| crystal | symmetry | case | functional | remark | result |
|---|---|---|---|---|---|
| ordered Sn₀.₅Ge₀.₅S₀.₅Se₀.₅ | R3m | - | DFT (r2SCAN) | - | heat of formation -0.3 eV atom⁻¹ |
| WSiC₂ | P3m1 | - | DFT (r2SCAN) | - | D(E_F) 0.254 states/eV per atom; average v_F 4.817 10⁵ m/s |
| SnSi5C6 | P3m1 | at 1.5 GPa | GFN1-xTB (tight binding) | - | directionally averaged hole effective mass (harmonic mean) 1.220 m_0 |
| BaPbOS | R3m | +1% uniaxial strain along [0001] | RPBE | - | E_strained − E_unstrained 0.447 meV per atom; uniaxial stress (tension positive) 0.543 GPa |
| MoSSe | P6̄m2 | -1.5% biaxial strain in the (0001) plane | PBE+D3(BJ) | - | conduction-band effective mass 0.50 m_0 |
| indium monotelluride (InTe) | R3m | - | SevenNet-0+D3(BJ) (machine-learned potential) | - | Voigt–Reuss–Hill shear modulus 7.26 GPa; modulus of elasticity (Hill average) 19.67 GPa; elastic constant C11 44.77 GPa; elastic constant C12 20.44 GPa; elastic constant C13 11.22 GPa; elastic constant C33 33.01 GPa |
| TiV₂Si₂C₅ | R3m | - | MACE-MPA-0 (machine-learned potential) | - | compression modulus 197 GPa |
| Li₂Cd₂NAs | R3m | - | DFT (PBEsol) | - | calculated band gap 0.0 eV |
| ordered Ga₀.₈Al₀.₂As | I4̄m2 | on the lattice of Ga4AlP5 | DFT (PBE) | doubtful | conduction-band effective mass 0.30 m_0 |
| NaYBi₆ | P4/mmm | +1.5% uniaxial strain along [001] | PET-OMAD-S (machine-learned potential) | - | atomic volume 29 A^3/atom |
| ordered InP₀.₅As₀.₂₅Sb₀.₂₅ | Pmm2 | +2.25% uniaxial strain along [010] | DFT (PBE) | - | atomic volume 30 A^3/atom |
| InGaNSb | Pmm2 | - | DFT (PBE) | doubtful: it includes the strain energy of another functional's geometry | heat of formation 0.2 eV atom⁻¹ |
| Co2Si-type dinickel germanide | - | +1% biaxial strain in the (100) plane | DFT (PBE) | - | cell parameter a 5.082 Å; length of lattice vector b 3.875 Å; cell parameter along the c axis 7.360 Å; ρ_calc 8.708 g/cc; average distance from each atom to its closest neighbor 2.406 Å; distance from nickel to the closest atom in its first coordination shell 2.393 Å |
| ordered LiTa₀.₅Nb₀.₅O₃ | C2 | - | DFT (PBEsol) | - | calculated band gap 3.8 eV |
| ReSSe | R3m | on the lattice of WSSe | PBE+D3(BJ) | - | average DOS within approximately ±0.2 eV of the Fermi level 0.890 states/eV per atom; average v_F 2.725 10⁵ m/s |
| VReS₂Te₂ | P6̄m2 | -1.5% biaxial strain in the (0001) plane | PBE+D3(BJ) | - | atomic volume 18 A^3/atom |